With optB86b-vdW on r2SCAN geometries, we obtain for Au diffusion via vacancies in AlRh (space group Pm-3m) (substitutional on the Rh site, paired with V_Rh) (remark: not checked against measurements; an upper bound; activation energies built on it missed their lab check) an E_m (3D) of 3.38 eV and an energy of the highest solute–vacancy exchange transition state above the lowest-energy solute–vacancy pair of 2.25 eV.
Calculations on Fe migration by the vacancy mechanism in NbAl3 (space group I4/mmm) (on Al's site, paired with a vacancy of Al) with r2SCAN meta-GGA (remark: not checked against measurements; activation energies built on it missed their lab check) yield a barrier to migration parallel to the (001) plane of 1.29 eV, an upper limit on the migration energy for diffusion in all three dimensions of 1.38 eV and an energy of the highest solute–vacancy exchange transition state above the lowest-energy solute–vacancy pair of 1.29 eV.
With RPBE, we obtain for diffusion of the pair of substitutional Cl and a vacancy on Al sites along the coincidence interface of Al3Sc(111) with Si-terminated 3C-SiC(111) (matched at 4:13 surface cells, rotated by 13.9°, SiC strained by 4.1% and 4.1%) (remark: the same calculation in r2SCAN missed its lab check; an idealized interface; a lower path may exist) a [10-1] migration barrier of 2.08 eV, a [-12-1] migration barrier of 2.08 eV, a minimum migration barrier over directions, relative to the bulk value of 0.67 eV and a migration barrier in the easiest direction minus the bulk's, plus the segregation energy of -1.14 eV.
Calculations on diffusion of the pair of substitutional S and a vacancy on Si sites along the coincidence interface of tetragonal MoSi2(110) with β-Si3N4(0001) (commensurate 3:1 interface supercell, rotated 29.9°, Si3N4 strained 3.1%/2.8%) with r2SCAN meta-GGA (remark: this method missed its lab check; an idealized interface) yield a [-111] migration barrier of 2.75 eV, a migration energy barrier for the in-plane direction perpendicular to [-111] of 2.75 eV, a minimum migration barrier over directions, relative to the bulk value of 1.60 eV and a migration barrier in the easiest direction minus the bulk's, plus the segregation energy of -0.09 eV.
Calculations on Mg migration by the vacancy mechanism in MoN (space group Pnma) (on Mo's site, paired with a vacancy of Mo, axes b < c < a) with r2SCAN meta-GGA (remark: not checked against measurements; the perfect host can distort, which makes this less sure; a structure wasn't relaxed in its final electronic state; activation energies built on it missed their lab check) yield a migration barrier E_m (∥ [010]) of 2.88 eV, an upper-bound migration barrier for diffusion in the (100) plane of 2.92 eV, an upper limit on the migration energy for diffusion in all three dimensions of 3.48 eV and an energy of the highest solute–vacancy exchange transition state above the lowest-energy solute–vacancy pair of 1.59 eV.
Calculations on K diffusion via vacancies in Rh (space group Fm-3m) (substitutional on the Rh site, paired with V_Rh) with RPBE on r2SCAN geometries (remark: not checked against measurements) yield an E_m (3D) of 1.80 eV, an energy of the highest solute–vacancy exchange transition state above the lowest-energy solute–vacancy pair of 0.03 eV and a vacancy–solute binding energy, positive for attraction of 0.91 eV.
Calculations on diffusion of the pair of substitutional Ru and a vacancy on Ni sites along the (110) twin boundary in MnP-type NiSi with RPBE (remark: not checked against measurements) yield a [001] migration barrier of 2.18 eV, a [1-10] migration barrier of 2.18 eV, a minimum migration barrier over directions, relative to the bulk value of -0.46 eV and a migration barrier in the easiest direction minus the bulk's, plus the segregation energy of -0.95 eV.
Calculations on diffusion of F on interstitial sites along the (113) twin boundary in TiSi2 of C54 type (cell setting with a < b < c) with r2SCAN meta-GGA (remark: not checked against measurements; some host atoms leave their sites in the lowest form) yield a [1-10] migration barrier of 1.56 eV, a migration energy barrier for the in-plane direction perpendicular to [1-10] of 1.80 eV, a minimum migration barrier over directions, relative to the bulk value of 1.22 eV and a migration barrier in the easiest direction minus the bulk's, plus the segregation energy of -1.36 eV.
Calculations on Os diffusion via vacancies in NiSi2 (space group Fm-3m) (substitutional on the Ni site, paired with V_Ni) with PBEsol on r2SCAN geometries (remark: not checked against measurements; activation energies built on it missed their lab check) yield an E_m (3D) of 4.42 eV and an energy of the highest solute–vacancy exchange transition state above the lowest-energy solute–vacancy pair of 4.42 eV.
With PBEsol on r2SCAN geometries, we obtain for Sb diffusion via vacancies in HfN (space group Fm-3m) (substitutional on the N site, paired with V_N) (remark: not checked against measurements; activation energies built on it missed their lab check) an E_m (3D) of 3.28 eV and an energy of the highest solute–vacancy exchange transition state above the lowest-energy solute–vacancy pair of 3.09 eV.
Calculations on Na diffusion via vacancies in AlOs (space group Pm-3m) (substitutional on the Os site, paired with V_Os) with r2SCAN meta-GGA (remark: not checked against measurements; an upper bound; activation energies built on it missed their lab check) yield an E_m (3D) of 3.02 eV and an energy of the highest solute–vacancy exchange transition state above the lowest-energy solute–vacancy pair of 0.81 eV.
Calculations on interstitial C (C_i) diffusion in zircon-type HfSiO4 (path: the lowest for long-range travel along one line, charge +4) with GGA-PBEsol (remark: not checked against measurements) yield an E_mig of 1.91 eV.
Calculations on interstitial Zn (Zn_i) diffusion in Mo2C (space group Pbcn) (lattice constants a < c < b) with optB86b-vdW on r2SCAN geometries (remark: not checked against measurements) yield a migration barrier E_m (∥ [001]) of 1.47 eV, an E_m (3D) of 2.44 eV and a solution energy at the highest saddle point, relative to bulk Zn of 5.74 eV.
With r2SCAN meta-GGA, we obtain for the W vacancy in C11b-WSi2(101) (Si termination) (bulk-terminated, minimum-surface-energy termination) (remark: this method missed its lab check on pure metals' adatoms; its lowest form is Si vacancy plus Si on W's site; a lower path may exist; a lower form of the defect may exist; may depend on the cell's size; may not be converged with the cell's size; uses lower magnetic states in which it wasn't relaxed; this ideal face wouldn't be stable in equilibrium) an energy barrier to migration parallel to [010] of 3.03 eV, an effective diffusion barrier along [010], formation energy plus migration barrier, stoichiometric crystal at 300 °C of 4.19 eV, a saddle-point energy for hopping along [010], referenced to the unreconstructed defect of 3.01 eV, a barrier height for migration crosswise to [010] of 3.80 eV, a diffusion activation energy normal to [010], including the defect formation energy, for the stoichiometric crystal at 300 °C of 4.96 eV and a relative saddle energy (path ⊥ [010], unreconstructed defect taken as zero) of 3.77 eV.
Calculations on V_Hf migration in HfC (space group Fm-3m) (self-diffusion) with r2SCAN meta-GGA (remark: not checked against measurements; a lower path may be missing; activation energies built on it missed their lab check) yield an E_m (3D) of 4.93 eV.
Calculations on Ir diffusion via vacancies in Ta2N (space group P-31m) (substitutional on the Ta site, paired with V_Ta) with optB86b-vdW on r2SCAN geometries (remark: not checked against measurements; activation energies built on it missed their lab check) yield a barrier to migration parallel to the (001) plane of 3.08 eV, an upper limit on the migration energy for diffusion in all three dimensions of 3.12 eV and an energy of the highest solute–vacancy exchange transition state above the lowest-energy solute–vacancy pair of 1.83 eV.